Calculations on AlO4ScZn in R3m, rhombohedral with revPBE yield a calculated bandgap energy of 3.55 eV.

Calculations on GePtZr(110) surface in F-43m, cubic (slab thickness = 6.5 Å) with PBEsol yield a calculated bandgap energy of 0.00 eV.